First-principles data

Fe2SeS3 in Pm, at 600 K
functional: r2SCAN meta-GGA
frequency ω at which the normalized cumulative κL reaches 50%: 135 cm-1
frequency ω at which the normalized cumulative κL reaches 90%: 251 cm-1

TbB3O6 in Pbcn, No. 60, evaluated at temperature T = 300 K
functional: r2SCAN meta-GGA
frequency ω at which the normalized cumulative κL reaches 50%: 78 cm-1
frequency ω at which the normalized cumulative κL reaches 90%: 509 cm-1

Ga2SeS2 in Imm2, No. 44, evaluated at temperature T = 300 K
functional: r2SCAN meta-GGA
frequency ω at which the normalized cumulative κL reaches 50%: 53 cm-1
frequency ω at which the normalized cumulative κL reaches 90%: 106 cm-1

Cr2PO4I in P21/c, No. 14, evaluated at temperature T = 600 K
functional: r2SCAN+U
frequency ω at which the normalized cumulative κL reaches 50%: 77 cm-1
frequency ω at which the normalized cumulative κL reaches 90%: 298 cm-1

KH in Fm-3m, No. 225, evaluated at temperature T = 300 K
functional: r2SCAN meta-GGA
frequency ω at which the normalized cumulative κL reaches 50%: 79 cm-1
frequency ω at which the normalized cumulative κL reaches 90%: 115 cm-1

BeAs2 in P21/c, No. 14, evaluated at temperature T = 300 K
functional: r2SCAN meta-GGA
frequency ω at which the normalized cumulative κL reaches 50%: 58 cm-1
frequency ω at which the normalized cumulative κL reaches 90%: 121 cm-1

CeBaN2 in P63/mmc, No. 194, evaluated at temperature T = 300 K
functional: r2SCAN meta-GGA
frequency ω at which the normalized cumulative κL reaches 50%: 71 cm-1
frequency ω at which the normalized cumulative κL reaches 90%: 216 cm-1

MnGe2Se4 in R-3m, No. 166, evaluated at temperature T = 300 K
functional: r2SCAN+rVV10
frequency ω at which the normalized cumulative κL reaches 50%: 65 cm-1
frequency ω at which the normalized cumulative κL reaches 90%: 103 cm-1

ZrPbTl2S4 in C2/c, No. 15, evaluated at temperature T = 300 K
functional: r2SCAN+rVV10
frequency ω at which the normalized cumulative κL reaches 50%: 24 cm-1
frequency ω at which the normalized cumulative κL reaches 90%: 101 cm-1

Ag2TeO4 in C2/m, No. 12, evaluated at temperature T = 600 K
functional: r2SCAN meta-GGA
frequency ω at which the normalized cumulative κL reaches 50%: 97 cm-1
frequency ω at which the normalized cumulative κL reaches 90%: 325 cm-1

CrFeTeO6 in P42nm, No. 102, evaluated at temperature T = 300 K
functional: r2SCAN+U
frequency ω at which the normalized cumulative κL reaches 50%: 86 cm-1
frequency ω at which the normalized cumulative κL reaches 90%: 180 cm-1

Cu2Ba2O5 in Pna21, No. 33, evaluated at temperature T = 600 K
functional: r2SCAN meta-GGA
frequency ω at which the normalized cumulative κL reaches 50%: 33 cm-1
frequency ω at which the normalized cumulative κL reaches 90%: 117 cm-1